| compound | case | functional | remark | result |
|---|---|---|---|---|
| Cu(111) (clean surface) | reaction BuCN → C5H8N* + H* (by C-H scission; BuCN = pentanenitrile), 0.88 nm² cell, gas at 10 Pa | transition-state theory on optB88-vdW//r²SCAN+rVV10 | r2SCAN+rVV10 missed its lab check on sticking probabilities | Arrhenius Ea of the reaction from the adsorbed state at 250 °C 1.12 eV; log10(k/s⁻¹) from the adsorbed state at 250 °C 2.5; log10 of the reverse rate constant in s⁻¹ at 250 °C 9.7; log10 of the reaction probability per surface collision at 250 °C -7.8 |
| OH-terminated amorphous HfO₂ (6.7 OH nm⁻²) | reaction O-H* + HfCl4 → O-HfCl3* + HCl at a full inhibitor layer of trimethoxy(phenyl)silane (bound by SiPh(OMe)3 + H* → SiC8H11O2* + CH4O; 2.5 per nm²), 1.19 nm² cell, gas at 10 Pa | transition-state theory on HSE06-D3(BJ)//r²SCAN+rVV10 | not checked against measurements; an unconfirmed saddle; one patch of a glass that a learned potential made; other bonds change too; with estimated vibrations | Arrhenius Ea of the reaction from the adsorbed state at 250 °C 1.34 eV; log10(k/s⁻¹) from the adsorbed state at 250 °C 0.2; log10 of the reverse rate constant in s⁻¹ at 250 °C 8.6; log10 of the reaction probability per surface collision at 250 °C -8.8 |
| OH-terminated amorphous SiO₂ (4.1 OH nm⁻²) | reaction O-H* + Hf(NMe2)4 → O-Hf(NMe2)3* + HNMe2 (Hf(NMe2)4 = tetrakis(dimethylamido)hafnium) at a full inhibitor layer of acetic acid (bound by AcOH + OH* → C2H3O2* + H2O; 3.4 per nm²), less one molecule per cell,, 1.45 nm² cell, gas at 10 Pa | transition-state theory on rev-vdW-DF2//r²SCAN+rVV10 | not checked against measurements; from a constrained structure, not a true saddle; one patch of a glass that a learned potential made; the slab has a lower form; with estimated vibrations | Arrhenius Ea of the reaction from the adsorbed state at 250 °C 0.04 eV; log10(k/s⁻¹) from the adsorbed state at 250 °C 12.7; log10 of the reverse rate constant in s⁻¹ at 250 °C -0.1; log10 of the reaction probability per surface collision at 250 °C -3.2 |
| amorphous Si₃N₄ surface with 4.3 NH₂ nm⁻² and 4.3 NH nm⁻² | reaction NH2* + EtSH → SEt* + NH3 (EtSH = ethanethiol), 1.16 nm² cell, gas at 10 Pa | transition-state theory on r²SCAN+rVV10 | this method missed its lab check on sticking probabilities; its edge-sharing tetrahedra may be unusually reactive; one patch of a glass that a learned potential made; the slab has a lower form | Arrhenius Ea of the reaction from the adsorbed state at 250 °C 1.16 eV; log10 of the pre-exponential factor for the reaction from the adsorbed state in s⁻¹ at 250 °C 11.8; log10(k/s⁻¹) from the adsorbed state at 250 °C 0.5; log10 of the reverse rate constant in s⁻¹ at 250 °C 0.4; log10 of the reaction probability per surface collision at 250 °C -10.5 |
| bare W(110) | reaction ZrCp(NMe2)3 → C11H22N3Zr* + H* (by C-H scission; ZrCp(NMe2)3 = (cyclopentadienyl)tris(dimethylamido)zirconium) at a full inhibitor layer of aniline (bound by aniline → C6H6N* + ½ H2; 2.0 per nm²), less one molecule per cell,, 1.48 nm² cell, gas at 10 Pa | transition-state theory on r²SCAN+rVV10 | not checked against measurements; with estimated vibrations | Arrhenius Ea of the reaction from the adsorbed state at 250 °C 0.25 eV; log10 of the pre-exponential factor for the reaction from the adsorbed state in s⁻¹ at 250 °C 13.1; log10(k/s⁻¹) from the adsorbed state at 250 °C 10.7; log10 of the reverse rate constant in s⁻¹ at 250 °C 0.3; log10 of the reaction probability per surface collision at 250 °C 0.0 |
| Ru(0001) (clean surface) | reaction HfI4 → HfI3* + I* at a full inhibitor layer of trimethoxy(propyl)silane (bound by Si(nPr)(OMe)3 → SiC6H15O3* + ½ H2; 1.9 per nm²), less one molecule per cell,, 1.57 nm² cell, gas at 10 Pa | transition-state theory on optB88-vdW//r²SCAN+rVV10 | not checked against measurements; an unconfirmed saddle; with estimated vibrations | Arrhenius Ea of the reaction from the adsorbed state at 250 °C 0.26 eV; log10(k/s⁻¹) from the adsorbed state at 250 °C 10.6; log10 of the reverse rate constant in s⁻¹ at 250 °C 12.4; log10(r_fwd / s⁻¹) per site at 250 °C, reverse reaction neglected 3.9 |
| OH-terminated amorphous Al₂O₃ (7.2 OH nm⁻²) | reaction O-H* + Hf(NMe2)4 → O-Hf(NMe2)3* + HNMe2 (Hf(NMe2)4 = tetrakis(dimethylamido)hafnium) at a full inhibitor layer of (dimethylamino)trimethylsilane (bound by SiMe3(NMe2) + H* → SiC3H9* + C2H7N; 2.7 per nm²), less one molecule per cell,, 1.11 nm² cell, gas at 10 Pa | transition-state theory on rev-vdW-DF2//r²SCAN+rVV10 | not checked against measurements; one patch of a glass that a learned potential made; the slab has a lower form; with estimated vibrations | Arrhenius Ea of the reaction from the adsorbed state at 250 °C 0.42 eV; log10(k/s⁻¹) from the adsorbed state at 250 °C 4.6; log10 of the reverse rate constant in s⁻¹ at 250 °C 6.6; log10 of the reaction probability per surface collision at 250 °C -6.9 |
| TiN (100), bare | reaction Mo(PhEt)2 → C16H19Mo* + H* (by C-H scission, on the surface's metal atoms; Mo(PhEt)2 = bis(ethylbenzene)molybdenum) at a full inhibitor layer of aniline (bound by aniline → C6H6N* + ½ H2; 4.5 per nm²), 1.78 nm² cell, gas at 10 Pa | transition-state theory on optB88-vdW//r²SCAN+rVV10 | not checked against measurements; a structure isn't fully relaxed; from a constrained structure, not a true saddle; with estimated vibrations | Arrhenius Ea of the reaction from the adsorbed state at 250 °C 4.25 eV; log10(k/s⁻¹) from the adsorbed state at 250 °C -28.1; log10 of the reaction probability per surface collision at 250 °C -38.9 |
| bare Mo(110) | reaction Ru(EtCp)2 → C14H17Ru* + H* (by C-H scission; Ru(EtCp)2 = bis(ethylcyclopentadienyl)ruthenium) at a full inhibitor layer of butanethiol (bound by BuSH → C4H9S* + ½ H2; 5.9 per nm²), 1.54 nm² cell, gas at 10 Pa | transition-state theory on rev-vdW-DF2//r²SCAN+rVV10 | not checked against measurements; from a constrained structure, not a true saddle; the inhibitors move aside, over an unknown barrier; with estimated vibrations | Arrhenius Ea of the reaction from the adsorbed state at 250 °C 4.53 eV; log10(k/s⁻¹) from the adsorbed state at 250 °C -30.8; log10 of the reaction probability per surface collision at 250 °C -45.9 |